orthorhombic SiTe (silicon monotelluride) in Cmc2₁, #36 by r2SCAN+D3(BJ) (remark: without LO-TO splitting) → top zone-centre optical mode 509 cm⁻¹
trigonal Sn₃Ge₈Pb in P3m1, #156 by optPBE-vdW (remark: without LO-TO splitting) → top zone-centre optical mode 241 cm⁻¹
hexagonal RbY₂InS₄ in P6̄m2, #187 by r2SCAN meta-GGA (remark: without LO-TO splitting) → top zone-centre optical mode 311 cm⁻¹
tetragonal NiCu₄ in I4/m, #87, +2.4% biaxial strain in the (001) plane, other dimensions held by DFT (PBEsol) (remark: without LO-TO splitting) → top zone-centre optical mode 224 cm⁻¹
trigonal CsKPdC₂ in P3m1, #156, on the lattice of RbKPdC2 by HSE06 hybrid DFT (remark: without LO-TO splitting) → top zone-centre optical mode 1930 cm⁻¹
Cu2Hg2Ga2TeS5 in P1, on the lattice of Cu2Hg2In2TeS5 by DFT (PBEsol) (remark: without LO-TO splitting) → top zone-centre optical mode 305 cm⁻¹
rhombohedral KInC₂O₆ in R3̄, #148, +1.6% biaxial strain in the (0001) plane, other dimensions held by DFT (PBEsol) (remark: without LO-TO splitting) → top zone-centre optical mode 1383 cm⁻¹
C54 titanium digermanide in Fddd, #70, +1% biaxial strain in the (001) plane by DFT (PBEsol) (remark: without LO-TO splitting) → top zone-centre optical mode 317 cm⁻¹
trigonal Zr₂SnS₅Se in P3m1, #156, at 2 GPa by rVV10 (remark: without LO-TO splitting) → top zone-centre optical mode 339 cm⁻¹
monoclinic Al₄Se₃Po₂ in C2/m, #12 by DFT (PBEsol) (remark: without LO-TO splitting) → top zone-centre optical mode 306 cm⁻¹
orthorhombic Ag₂ZnSiS₄ in Pmn2₁, #31 by DFT (PBEsol) (remark: without LO-TO splitting) → top zone-centre optical mode 519 cm⁻¹
SrCoRuGe2 in I-4m2 by HISS (remark: without LO-TO splitting) → top zone-centre optical mode 326 cm⁻¹